Task: estimate the DFT-PBEsol result for antiperovskite Ca3SnO (Pm-3m) (remark: doubtful).
Answer: Hill shear modulus 48.32 GPa, Hill Young's modulus EH 114.3 GPa, elastic stiffness coefficient c11 114.8 GPa, elastic stiffness coefficient c12 32.76 GPa, elastic stiffness coefficient c44 53.92 GPa and Poisson's ratio (Hill) 0.183

Task: estimate the DFT-PBEsol result for ScAl3O6 (R3).
Answer: Hill shear modulus 119.7 GPa, Hill Young's modulus EH 303.6 GPa, highest zone-center phonon frequency of the computed cell 707.7 1/cm, alloy formation enthalpy from the R-3c parent compounds Sc2O3 and Al2O3 40.04 meV per atom, Poisson's ratio (Hill) 0.268 and longitudinal acoustic velocity (polycrystalline average) 9.730 km s⁻¹